Calculated properties

| formula | space group | theory | result |
|---|---|---|---|
| Li$_{2}$BeH$_{4}$ | Pc | r2SCAN meta-GGA | density 0.70 g cm⁻³; energy relative to competing phases 35 meV per atom; E$_{coh}$ per atom 2.65 eV atom⁻¹ |
| BaHoFe$_{2}$O$_{5}$ | P4/mmm | DFT (PBEsol) | density 7.49 g cm⁻³; DOS at E$_{F}$ 0.73 per eV per atom |